Calculated properties

formula; symmetry; case; theory; result
diamond cubic Si; Fd-3m; N on Si's site next to interstitial O, charge 0, C1 symmetry, atom: the defect's N, with 3 Si as neighbours; DFT-r2SCAN; "largest principal self-force constant with all other atoms frozen 24.6 eV/Å²; on-site force constant along the intermediate principal axis (all other atoms fixed) 18.9 eV/Å²; minimum principal value of the onsite force-constant tensor Φii (all other atoms clamped) 5.50 eV/Å²"
corundum (aluminium oxide); -; nearest-neighbor H_i–Cl_O pair, charge +2, C1 symmetry, atom: the defect's H, with 1 O as neighbours; DFT-r2SCAN; "largest principal self-force constant with all other atoms frozen 38.2 eV/Å²; on-site force constant along the intermediate principal axis (all other atoms fixed) 5.65 eV/Å²; minimum principal value of the onsite force-constant tensor Φii (all other atoms clamped) 3.12 eV/Å²; harmonic zero-point energy difference (H minus D) 95 meV"
α-quartz SiO2; P3221; C on O's site, charge -1, C1 symmetry, atom: the defect's C, with 2 Si as neighbours; DFT-r2SCAN; "largest principal self-force constant with all other atoms frozen 47.7 eV/Å²; on-site force constant along the intermediate principal axis (all other atoms fixed) 12.1 eV/Å²; minimum principal value of the onsite force-constant tensor Φii (all other atoms clamped) 4.87 eV/Å²"
monoclinic hafnium dioxide; -; nearest-neighbor Sr_Hf–Si_Hf pair, charge -2, C1 symmetry, atom: the defect's Si, with 4 O as neighbours; DFT-r2SCAN; "largest principal self-force constant with all other atoms frozen 41.8 eV/Å²; on-site force constant along the intermediate principal axis (all other atoms fixed) 38.5 eV/Å²; minimum principal value of the onsite force-constant tensor Φii (all other atoms clamped) 31.9 eV/Å²"